Formula, Space group, System, Functional, Result
monoclinic Pd3NiSi4, Pm, -, PBEsol, density of states N(E) averaged over approximately EF ± 0.4 eV 0.290 states/eV per atom
Co8Cu, I4/mmm, "neutral Cu-on-Co antisite (next to 10 Co and 2 Cu), 27-atom cell", PBEsol, density of states N(E) averaged over approximately EF ± 0.4 eV 1.058 states/eV per atom; spin polarization around the Fermi energy -58.25 %; net spin magnetic moment per cell 35.99 Bohr magnetons; largest single-site spin moment (m_max) 1.654 Bohr magnetons